## CaMgSb₂ in Pmmn, neutral Sb on the Mg site, 32 atoms per supercell, pure elements as reference
PET-MAD-S 1.6 (machine-learned potential) results
formation energy: 2.3 eV

## Sr₃FeN₃ in P6₃/m, Y atom occupying a Sr lattice site, on 1 of 12 sublattice sites
DFT-PBEsol results
substitution energy: -0.7 eV

## pilsenite (Bi₄Te₃), Au atom occupying a Bi lattice site (6-fold site), on 1 of 16 sublattice sites
AM05 results
substitution energy: 1.0 eV

## Mn6Co5Ni in Immm, (001) surface, 18.0 Å film
HISS results
remark: doubtful: the cells may be in different spin or electronic states, so their differences needn't come from the stated change
work function: 4.1 eV

## ZrTiGe in I4/mmm, (001) facet, 7.4 Å thick film
DFT-r2SCAN results
mean distance to the nearest neighbour: 2.728 Å
distance between the film's outermost nuclei: 4.993 Å
shortest distance between two atoms: 2.695 Å

## In₇GaP₆As₂ in Pm, neutral As vacancy (next to 2 Ga and 2 In), 32 atoms per supercell, pure elements as reference
MS0 results
remark: doubtful: it includes the strain energy of another functional's geometry
formation energy: 2.8 eV

## PbSnS₂ in P3m1, neutral interstitial H atom, supercell of 36 atoms
rVV10 results
largest shift of a host atom: 0.561 Å

## SrCa₁₁ in P4/mmm, neutral Ca vacancy (site 3 of 5), 24-atom host supercell, Sr-rich regime
DFT-r2SCAN results
formation energy: 1.3 eV

## FeNi7 in P-6m2, Ag substituting for Ni (site 1 of 4), 14.3% Ag
DFT-PBEsol results
lattice constant a: 2.532 Å
lattice constant c: 16.40 Å
mean distance from the doped site to its 12 nearest neighbours: 2.640 Å
change in volume per atom: 8.614 %

## In3SeF7 in P3m1, sheet, 1 layer
r²SCAN+D4 results
remark: doubtful
electron affinity: 4.3 eV

## ordered Sn₀.₂₅Si₀.₇₅O₂ in C2, neutral Si vacancy (site 1 of 2), 24 atoms per supercell, pure elements as reference
DFT-r2SCAN results
formation energy: 16.6 eV

## Y₃BiMo₄N₁₂ in C2
DSH results
median energy of the optical transitions: 5.641 eV

## Zr₂BTe in P6₃/mmc, (112̄0) facet, 9.0 Å thick film
BEEF-vdW results
work function: 4.1 eV

## Hf5ZrCo4 in P4/mmm
DFT-r2SCAN results
density of states within about 0.2 eV of the Fermi level: 0.566 states/eV per atom
spin polarisation near the Fermi level: 23.56 %
largest spin moment on one atom: 1.420 μB

## Hf₃Ti₂TaN₆ in C2/m, (010) facet, 9.3 Å thick film
HISS results
remark: doubtful: it includes the strain energy of another functional's geometry
surface energy: 2.7 J/m²

## ZrTaS₂Te₂ in P3m1, neutral Ta on the Zr site, 24 atoms per supercell, pure elements as reference
HSE06+D3(BJ) results
remark: doubtful: it includes the strain energy of another functional's geometry
formation energy: 2.1 eV

## SrPdIn in P-62m
DFT-r2SCAN results
formation energy: -0.7 eV per atom

## zeta′-Au₅Sn, Rh atom occupying a Sn lattice site, Rh doping level: 12.5%
DFT-r2SCAN results
lattice constant a: 5.097 Å
lattice constant c: 14.57 Å
mean distance from the doped site to its 12 nearest neighbours: 2.888 Å
change in volume per atom: -0.964 %

## La₅CSe₄ in I4, neutral interstitial H atom, supercell of 40 atoms
HISS results
density of states within about 0.4 eV of the Fermi level: 0.371 states/eV per atom

## Li₂SiTeSe₂ in Cmc2₁
DFT-PBEsol results
calculated band gap: 1.9 eV

## Ti3Ta2Nb2Ru7 in Pm, neutral Ti vacancy (site 3 of 3), 28-atom cell
TM results
density of states within about 0.4 eV of the Fermi level: 0.656 states/eV per atom

## CaCu₂Zn₂ in I4/mmm
WC results
density of states within about 0.4 eV of the Fermi level: 0.438 states/eV per atom

## pyrite PdN₂ in Pa3̄, (001) facet, 9.7 Å thick film
HISS results
ionization energy: 4.6 eV

## NbVF6 in Fm-3m, Zr substituting for Nb, 1 in 4
DFT-r2SCAN results
remark: not the ground state
substitution energy: -4.2 eV

## ScHfRhCo in F4̄3m, (110) facet, 4.5 Å thick film
DFT-HSE06 results
work function: 3.8 eV

## BaMnP in P4/nmm
BEEF-vdW results
density of states within about 0.4 eV of the Fermi level: 0.732 states/eV per atom
spin polarisation near the Fermi level: -24.05 %
largest spin moment on one atom: 1.579 μB

## K2H2FeOF5 in C2/c, Cs substituting for K, 1 in 8
WC results
remark: doubtful: it includes the strain energy of another functional's geometry
substitution energy: 0.1 eV

## TaSn₃S₈ in P2/m, neutral S vacancy (site 4 of 4), 24 atoms per supercell, pure elements as reference
r²SCAN+D3(BJ) results
formation energy: 2.3 eV

## CaIr₂Sn₂ in P4/nmm, neutral Ir on the Sn site (4-fold site), 30 atoms per supercell, pure elements as reference
PET-OMat-S (machine-learned potential) results
formation energy: 1.1 eV

## Ca₅SbP₂ in Fmmm, S atom occupying a P lattice site, on 1 of 8 sublattice sites
DFT-PBEsol results
substitution energy: -1.1 eV

## Au₂SnBi in Pmmn, (100) facet, 4.4 Å thick film
vdW-DF3-opt1 results
density of states within about 0.2 eV of the Fermi level: 0.426 states/eV per atom

## Li3BrI2 in Imm2
DFT-HSE06 results
calculated smallest direct gap: 5.309 eV